Computed values

Crystal, Space group, Case, Method, Remark, Workfunction [eV]
Au₂Cu, -, "(001)-oriented film, ~11 Å thick, outermost Au replaced by Zn", HISS, -, 3.76
HfZr₂NbN₄, "P4/mmm, tetragonal", "(110) surface, thickness t = 9.0 Å", HSE03, -, 2.23
Ti₃In, "Pm-3m, cubic", "(111) surface, thickness t = 7.1 Å", vdW-DF3-opt2, -, 4.45
Hf₂TaMoSi₂, "Pmn2₁, orthorhombic", "(100) surface, thickness t = 5.3 Å", r2SCAN meta-GGA, -, 3.89
Sc₂C, "P-3m1, trigonal", "(11-20) surface, thickness t = 6.6 Å", DFT (PBEsol), -, 3.01
Ti₂IrGe₂, "C2/m, monoclinic", "(100) surface, thickness t = 8.7 Å", DFT (PBEsol), -, 4.43
HfNiSi, R-3m, "(10-11) surface, 3.5 Å film", DFT (PBEsol), -, 3.76
Sc₃FeGa₃Sn₂, "P-62m, hexagonal", "(10-10) surface, thickness t = 12.0 Å", r2SCAN+rVV10, -, 3.76
ScAgGe, "P-6m2, hexagonal", "(11-20) surface, thickness t = 10.8 Å", HISS, -, 4.30
LaCoIrGe₂, "I-4m2, tetragonal", "(100) surface, thickness t = 8.2 Å", DFT (PBEsol), -, 4.13
Co₂ZnSi, "P4/mmm, tetragonal", "(110) surface, thickness t = 11.4 Å", DFT (PBEsol), -, 4.94
Ta₅W₄Zn, "P4/mmm, tetragonal", "(101) surface, thickness t = 9.5 Å", HSE06 hybrid DFT, -, 3.92
Ca2PdIn, P4/mmm, "(110) surface, 5.0 Å film", DFT (PBEsol), -, 3.07
Ti₂Nb₂CN₃, "P4/mmm, tetragonal", "(110) surface, thickness t = 10.8 Å", HISS, -, 2.95
PdAu₂Sn₄, "C2/m, monoclinic", "(110) surface, thickness t = 11.7 Å", r2SCAN meta-GGA, -, 4.37
TaSn2, Fddd, "(010) surface, 7.3 Å film", r2SCAN meta-GGA, -, 4.17
Nb₈Pd, -, "(001)-oriented film, roughly 14 Å in thickness, a {110} face of the cubic parent, outermost niobium substituted with zirconium", DFT-LDA, -, 4.54
EuCo2P2, I4/mmm, "(101) surface, 10.6 Å film", DFT (PBEsol), -, 4.68
ScHfRhZn, "P4mm, tetragonal", "(110) surface, thickness t = 6.9 Å", DFT (PBEsol), -, 3.98
YPtZnAl₂, "I4mm, tetragonal", "(100) surface, thickness t = 12.2 Å", DFT-LDA, -, 4.41
Au₃Cu, -, "(0001)-oriented film, ~12 Å slab cut parallel to {0001} of the hexagonal parent structure, with Pd occupying the outermost Au sites", vdW-DF-cx, -, 5.19
Ca₂PtAu, "P4/mmm, tetragonal", "(110) surface, thickness t = 7.4 Å", HSE03, -, 3.14
MnCoSe2, P-4m2, "sheet, 1 layer", rVV10, doubtful, 4.40
PtSe2, -, "Ga substituting for Pt in a sheet, 1 in 12", DFT (PBEsol), -, 5.69